Calculated properties

TiGeSiO6 in P2 by rigid-ion Morse (force field) → lowest optical phonon frequency at Γ (imaginary shown as negative) -36.63 cm⁻¹
CaSrPI in #123 by WC → lowest optical phonon frequency at Γ (imaginary shown as negative) -34.01 cm⁻¹
rutile SnO2 in P42/mnm, +1.2% shear strain between [001] and [100] by DFT (LDA) → lowest optical phonon frequency at Γ (imaginary shown as negative) 99.97 cm⁻¹
Cd2AsBr in #156 by DFT-PBE → lowest optical phonon frequency at Γ (imaginary shown as negative) 31.12 cm⁻¹